Computed values

## TiNBr3* → TiNBr2* + Br* on N/Ti-terminated TiN(100)
optB88-vdW//rev-vdW-DF2 results
remark: the same calculation in rev-vdW-DF2 missed its lab check
Ea from the adsorbed reactant: 0.47 eV

## surface reaction TaNBr2(a) → TaNBr(a) + Br(a) on the N termination of ε-TaN(10-11)
rev-vdW-DF2 results
remark: this method missed its lab check
Ea from the adsorbed reactant: 0.30 eV

## surface reaction SiBr3I(a) → SiBr2I(a) + Br(a) on the Si termination of hexagonal MoSi2(10-11)
optB88-vdW//rev-vdW-DF2 results
remark: the same calculation in rev-vdW-DF2 missed its lab check; the surface itself rearranges
Ea from the adsorbed reactant: 0.49 eV
TS energy vs. gas-phase reactant: -0.25 eV

## reaction Ru(EtCp)(dmpd)* → Ru(dmpd)* + (EtCp)* on Ru(0001) precovered with 5.0 O per nm², 1.59 nm² cell, dmpd: 2,4-dimethylpentadienyl
RPBE//rev-vdW-DF2 results
remark: the saddle is mainly another motion than the bond's breaking; the reactant is unbound in this method, so this means little
Ea from the adsorbed reactant: 2.07 eV

## the reaction CH3C(CH)NCCH* → CH3C(C)NCCH* + H* on Co/Si-terminated CoSi(100)
r2SCAN+rVV10//rev-vdW-DF2 results
remark: the same calculation in rev-vdW-DF2 missed its lab check; the slab's lower magnetic state isn't used
Ea from the adsorbed reactant: 1.26 eV

## Al(CH3)2* → Al(CH3)* + CH3* on Al/Rh-terminated RhAl(110)
rev-vdW-DF2 results
remark: this method missed its lab check
Ea from the adsorbed reactant: 0.25 eV

## cleavage of hydrogen from surface-bound SiH3N(CH3)2, with SiH2N(CH3)2 and H both staying adsorbed, on tetragonal WSi2(112) terminated by silicon
optB88-vdW//rev-vdW-DF2 results
remark: the same calculation in rev-vdW-DF2 missed its lab check; the saddle has no imaginary mode on a rigid slab
Ea from the adsorbed reactant: 0.41 eV
TS energy vs. gas-phase reactant: -0.92 eV

## cleavage of hydrogen from surface-bound C2H5, with CH3CH and H both staying adsorbed, on C54-TiSi2(111) terminated by silicon
RPBE//rev-vdW-DF2 results
Ea from the adsorbed reactant: 0.97 eV

## the reaction SiBrCl3* → SiCl3* + Br* on Si-terminated TaSi2(10-12)
optB88-vdW//rev-vdW-DF2 results
remark: the same calculation in rev-vdW-DF2 missed its lab check
Ea from the adsorbed reactant: 0.44 eV
TS energy vs. gas-phase reactant: -0.12 eV

## HCOOH* → CHOH* + O* on Mo(110) precovered with 8.9 Cl/nm², A = 1.12 nm²
r2SCAN+rVV10//rev-vdW-DF2 results
remark: the same calculation in rev-vdW-DF2 missed its lab check on clean surfaces' barriers; the layer rearranges into a higher form than its reference, and a lower one may exist
Ea from the adsorbed reactant: 0.28 eV
ETS − E(separately adsorbed products): 1.16 eV

## the reaction IrF5* → IrF4* + F* on Si-terminated IrSi(011) (axes b < a < c)
r2SCAN+rVV10//rev-vdW-DF2 results
remark: the same calculation in rev-vdW-DF2 missed its lab check
Ea from the adsorbed reactant: 0.17 eV

## elementary step CC(O)O* + * → CO2* + C* on Ir(111)
optB88-vdW//rev-vdW-DF2 results
remark: the same calculation in rev-vdW-DF2 missed its lab check
Ea from the adsorbed reactant: 0.51 eV